Co$_3$AlNi$_2$ in No. 156; DFT (PBEsol); incompressibility 203 GPa
Sc5Al3N8 in P4mm; DFT (PBEsol); incompressibility 220 GPa
Zn$_3$CdSTe$_3$ in No. 8; Stillinger-Weber (force field); incompressibility 65 GPa
Ti$_2$GaO in No. 160; MACE-MPA-0 (machine-learned potential); incompressibility 149 GPa
Mg$_2$ZrO$_4$ in No. 74; MACE-MPA-0 (machine-learned potential); incompressibility 140 GPa
AuSbO$_4$ in No. 15; rVV10; incompressibility 37 GPa
YTlSTe in No. 160; DFT (PBEsol); incompressibility 36 GPa
Ga$_2$SnPbSe$_2$ in No. 160; rVV10 (remark: doubtful: the cells may differ in a second way, such as a distortion that only some of them made, so their differences needn't come from the stated change); incompressibility 33 GPa
NaSbF6 in R-3; DFT (PBEsol); incompressibility 6 GPa
ScLiZnAl in No. 216; DFT (PBEsol); incompressibility 74 GPa
Ni$_2$AuIn in No. 123; HSE12s; incompressibility 155 GPa
Hf$_4$NiZn in No. 65; DFT (PBEsol); incompressibility 131 GPa
ZnGa6SiN8 in P-42m; DFT (PBEsol); incompressibility 192 GPa
SrHfIrAl in F-43m; PET-MAD-S 1.6 (machine-learned potential); incompressibility 117 GPa
GaAl$_5$As$_6$ in No. 25; PET-OMAD-S (machine-learned potential); incompressibility 67 GPa
GaAl$_2$P$_2$As in No. 119; PET-OMAD-S (machine-learned potential); incompressibility 76 GPa
LuZrTi2P2 in I4mm; r2SCAN meta-GGA; incompressibility 136 GPa
Rh$_3$PtAl$_4$ in No. 123; MACE-MPA-0 (machine-learned potential) (remark: doubtful: the cell is unstable against strain in DFT); incompressibility 195 GPa
ZnSnF6 in Fm-3m; PBEsol+D3(BJ)-ATM; incompressibility 90 GPa
Ga$_2$BAlN$_3$As in No. 6; MACE-MPA-0 (machine-learned potential); incompressibility 120 GPa
Nb$_4$CuGaC$_2$ in No. 187; DFT (PBEsol); incompressibility 195 GPa
LiRuPdIn in F-43m; DFT (PBEsol); incompressibility 136 GPa
TiCu$_2$ in No. 191; DFT-LDA; incompressibility 169 GPa
PdGaO$_2$ in No. 166; SevenNet-0 (machine-learned potential); incompressibility 170 GPa
CrAu$_3$ in No. 221; DFT (PBEsol) (remark: not the ground state); incompressibility 157 GPa
K2TlAsBr6 in R3; DFT (PBEsol); incompressibility 17 GPa
SrAg2SnSi in I4mm; r2SCAN meta-GGA; incompressibility 66 GPa
V$_2$Al$_5$Zn in No. 65; r2SCAN meta-GGA; incompressibility 132 GPa
EuLaPt2Zn2 in P-3m1, #164; DFT (PBEsol); incompressibility 80 GPa
Pd$_4$Au in No. 71; DFT (PBEsol); incompressibility 198 GPa
Zr4TiNbN6 in P3m1; DFT (PBEsol); incompressibility 282 GPa
Ca2La4Pb2ON in I4/mmm; DFT (PBEsol); incompressibility 68 GPa